Calculated properties

Crystal, Symmetry, Case, Functional, Ionization energy [eV]
orthorhombic P4N6O, Pnnm, "(010) face, 6.9 Å thick", AM05, 6.37